DFT results

tetragonal lanthanum tin oxide (LaSnO) (P4/nmm, #129)
functional: PBEsol
volume: 22.6 Å³/atom

tetragonal intermetallic Ir4PdAuZn6 (I4/mmm, #139), [001] axis strained uniaxially by +2%
functional: vdW-DF3-opt2
volume: 14.0 Å³/atom

orthorhombic ZnSiSbAs (I2_12_12_1, #24)
functional: r2SCAN
volume: 24.4 Å³/atom

monoclinic Ca3In3S3ICl2 (Cm, #8)
functional: r2SCAN+rVV10
volume: 29.3 Å³/atom

hexagonal hafnium titanium silicide (HfTiSi) (P-62m, #189)
functional: PET-OMat-S (machine-learned potential)
volume: 17.3 Å³/atom

orthorhombic intermetallic MoWAl (Cmcm, #63)
functional: PET-OMat-S (machine-learned potential)
volume: 15.7 Å³/atom

hexagonal BaCaOS (P6_3mc, #186)
functional: r2SCAN+D4
volume: 25.7 Å³/atom

trigonal Al8P4As3Sb (P3m1, #156), [11-20] axis strained uniaxially by -2.25%
functional: GFN1-xTB (tight binding)
volume: 21.6 Å³/atom

rhombohedral magnesium yttrium tin oxide (MgY2SnO6) (R-3, #148)
functional: SevenNet-0 (machine-learned potential)
volume: 12.9 Å³/atom

orthorhombic barium indium zinc germanide (BaInZn2Ge) (Imm2, #44)
functional: HSEsol
volume: 22.8 Å³/atom

tetragonal niobium selenide (Nb3Se2) (I4/mmm, #139)
functional: SCAN+rVV10
volume: 19.6 Å³/atom

monoclinic barium strontium silver telluride (Ba3SrAg4Te6) (Cm, #8)
functional: OFR2
volume: 31.6 Å³/atom

trigonal lithium ruthenium fluoride (LiRuF6) (P312, #149), (11-20) biaxial strain, ε = +2%
functional: HSE06
volume: 12.7 Å³/atom

tetragonal tantalum germanide (Ta2Ge) (I4/mmm, #139)
functional: LDA
volume: 16.4 Å³/atom

tetragonal GeSi2 (I-4m2, #119), (001) biaxial strain, ε = -3%
functional: GFN1-xTB (tight binding)
volume: 22.0 Å³/atom

tetragonal AsGaO2S (P4mm, #99)
functional: LDA
volume: 13.7 Å³/atom